Computed values

cobalt copper germanide (Co3Cu2Ge) in Cmmm; GGA-PBEsol; mass density 9.416 g cm⁻³; mean nearest-neighbour distance 2.461 Å; cell length a 3.634 Å; lattice parameter b 10.71 Å; unit-cell parameter c 3.411 Å; mean bond length between the Co site and its 12 nearest neighbours 2.503 Å